Computed values

[DFT-PBEsol] MnPb2O3 in #164, same cell size and shape as Ba2MnO3: largest spin moment on one atom = 4.279 μB
[r2SCAN+rVV10] C6H6N2O2Te in #2: hole mass (harmonic mean over directions) = 2.115 m_e
[PET-MAD-S 1.6 (machine-learned potential)] Cu5Pd4 in #12: volume = 13 Å³/atom
[DFT-PBEsol] AlRuTi in #38, [001] axis strained uniaxially by -1.5%: computed band gap = 0.0 eV
[PBEsol+DMFT] L21 AlCo2Ti, [001] axis strained uniaxially by +3%: largest lasting moment of a d shell in the paramagnet = 0.333 μB, largest instantaneous moment of a d shell = 1.583 μB, mass enhancement of the quasiparticles = 1.635
[r2SCAN0] KPbGeO3F in P-6m2: computed band gap = 5.0 eV
[DFT-r2SCAN] C13H16Ru in #19, external pressure of 8 GPa: mean electron effective mass = 3.76 m_e
[SevenNet-0 (machine-learned potential)] Na2ZnSnSe4 in I-42m: formation energy = -0.8 eV/atom
[DFT-HSE06] AgYS2 in #12: computed band gap = 3.1 eV
[DFT-PBEsol] Pd3Fe5Cr2 in #10, sheared by +2.25% between the [001] and [010] axes (remark: doubtful): density of states within about 0.2 eV of the Fermi level = 0.995 states/eV per atom, spin polarisation near the Fermi level = -20.30 %, largest spin moment on one atom = 2.857 μB, energy relative to the unstrained cell = 1.574 meV/atom, shear stress = 1.826 GPa
[r2SCAN+SOC] Pb4Ni3Pt2 in #156, external pressure of 3 GPa: density of states within about 0.2 eV of the Fermi level = 0.494 states/eV per atom
[r2SCAN+rVV10] WZrSe3Te in P-3m1, on the lattice of WMoSe3Te: density of states within about 0.4 eV of the Fermi level = 0.234 states/eV per atom